Simulation summary

compound & space group & case & functional & remark & result \\
\hline
low-density a-InGaZnO4 (ρ = 4.75 g/cm³) & - & Ga atom (neighbours O at 1.81, 1.84 and 1.85 Å; H at 1.82 Å; nearest metal Zn at 3.17 Å; 1.82 Å from the defect) with the most spin in its sphere at an O vacancy holding two H (charge +1; as H2; the missing O was bonded to 2 In, 1 Ga and 1 Zn; nearest metals Zn at 2.2 Å, Ga at 2.3 Å, In at 2.6 Å, In at 2.6 Å and Ga at 3.2 Å) & LAK on r2SCAN geometries & a learned potential made the glass; this form is never the stable one in HSE06 & net s spin on the atom (in its PAW sphere) 0.080 electrons; net p spin on the atom (in its PAW sphere) 0.106 electrons; net d spin on the atom (in its PAW sphere) 0.009 electrons \\
a 4-atom Pt cluster on monolayer MoS2 & - & lowest form found, unreacted with the surface & DFT-PBEsol & the same calculation in r2SCAN+rVV10 missed its lab check & binding energy per atom against isolated adatoms (positive if bound) 0.71 eV; energy to detach one atom as an isolated adatom 1.69 eV; energy per atom relative to the bulk metal 2.10 eV; energy to split into adsorbed clusters of 2 and 2 atoms 2.19 eV \\
bare Ru(0001) following oxygen adsorption, 15.9 × 10¹⁴ cm⁻² O added & - & removal of one surface atom as RuO3(g), lateral cell area of 0.76 nm² & r2SCAN+rVV10 & not checked against measurements; an upper bound & removal energy (at the easiest site found, with any ligands taken from the surface) 6.38 eV \\
ThSi2-type YSi2 & - & geometry optimized at the r²SCAN level & hybrid DFT (HSE06) & - & ballistic conductance per area (across the (001) plane) 0.644 ×10¹⁵ S/m²; ballistic conductance per area (across the (100) plane) 0.530 ×10¹⁵ S/m²; ballistic conductance per area (across the (110) plane) 0.561 ×10¹⁵ S/m²; ballistic conductance per area (across the (101) plane) 0.546 ×10¹⁵ S/m²; ballistic conductance per area (across the (111) plane) 0.569 ×10¹⁵ S/m² \\
amorphous SiO2 surface bearing 4.1 OH groups per nm² & - & methanethiol adsorbed, lateral cell area: 1.45 nm² & optB88-vdW//r2SCAN+rVV10 & not checked against measurements; one patch of a glass that a learned potential made; the slab has a lower form & molecular adsorption energy (negative if bound) -0.79 eV \\
Rh(C2H4)(CO)2* → Rh(CO)2* + C2H4* on Al/Rh-terminated RhAl(110) & - & - & RPBE//rev-vdW-DF2 & - & activation barrier from the adsorbed reactant 0.56 eV \\
reaction Ni(EtCp)2* → Ni(cyclo[C(CHCH3)CHCHCHCH])(EtCp)* + H* on Al/Ni-terminated NiAl(110) precovered with 12.2 Al per nm² & - & simulation cell of 1.64 nm² in the surface plane & rev-vdW-DF2 & this method missed its lab check on clean surfaces' barriers & activation barrier from the adsorbed reactant 1.12 eV; energy of the transition state relative to the gas-phase reactant -0.48 eV \\
amorphous In-Ga oxide (In:Ga = 1:2) & - & Ga atom (bonded to 5 O; 3.73 Å from the defect) at interstitial H (charge -1; as a hydroxyl; nearest metals Ga at 2.4 Å, In at 2.5 Å, In at 2.8 Å, Ga at 2.9 Å and Ga at 3.0 Å) & DFT (r2SCAN) & not checked against measurements; a learned potential made the glass; it may ionize in a larger cell; metals trap two of the electrons, and in HSE06 such forms are almost never as stable as charge +1; without the cell's charged background, about 0.2 eV higher per unit of positive charge; with the core hole its sign may differ & initial-state Ga 1s binding-energy shift (relative to its element's mean in the defect-free film) 0.16 eV; initial-state Ga 1s binding-energy shift (relative to the same atom without the defect) 0.10 eV \\
a-Si3N4 slab terminated by NH2 (4.3 nm⁻²) and NH (4.3 nm⁻²) & - & (cyclopentadienyl)tris(dimethylamido)zirconium adsorbed, lateral cell area: 1.16 nm² & r2SCAN+rVV10 & one patch of a glass that a learned potential made; the slab has a lower form & change in the cell's dipole moment on adsorption (positive if its positive end points outward) 0.01 e Å; zero-point correction to the adsorption energy 0.05 eV; harmonic entropy of adsorption (250 °C, 1 bar) -213 J/(mol K) \\
N_O defect in a-In-Zn-O (In/Zn = 1/2) & - & charge +1, as N bonded to an O, with O bonded to Zn at 2.14 Å, Zn at 2.18 Å, and N bonded to Zn at 1.93 Å, In at 2.11 Å, In at 2.22 Å & DFT (r2SCAN) & a learned potential made the glass & O-N bond length 1.494 Å; highest harmonic wavenumber of the defect's atoms, with the host held 767 cm-1; Bader charge of that O -0.84 e; Bader charge of that N -0.85 e \\
amorphous In-Ga-Zn-O (In:Ga:Zn = 5:1:3) & - & O atom (bonded to 2 In and 2 Zn; 3.80 Å from the defect) at interstitial H (charge -1; as H on metal; nearest metals In at 1.8 Å, In at 2.3 Å, In at 2.4 Å, Zn at 2.7 Å and In at 3.4 Å) & HSE06 on r2SCAN geometries & such values missed their lab check; a learned potential made the glass; usually not the lowest form at this charge; includes a lasting rearrangement of the glass & quadrupole coupling C_Q of ¹⁷O 2.60 MHz \\
NiO2 & No. 166 & - & optB88-vdW//rev-vdW-DF2 & not checked against measurements & harmonic enthalpy of formation at 298 K (from solid Ni and O2 gas at 1 bar) -0.856 eV/atom \\